Ca3SnTe4 [P4/mmm] by r2SCAN+rVV10 → avg. Bader vol. (Ca) 14.8 Å3, avg. Bader vol. (Sn) 25.6 Å3, avg. Bader vol. (Te) 46.6 Å3